Computed values

dissociation of adsorbed CH2CHC into CHCHC* and H* on Al-terminated θ-CuAl2(001) by harmonic transition-state theory on RPBE//rev-vdW-DF2 -> log₁₀ of the forward rate constant kf (s⁻¹) at 200 °C -1.2, log₁₀ of the forward rate constant kf (s⁻¹) at 300 °C 1.3, log₁₀ of the forward rate constant kf (s⁻¹) at 400 °C 3.1, log10 of the backward rate constant in site⁻¹ s⁻¹ at 300 °C and unit coverages 4.6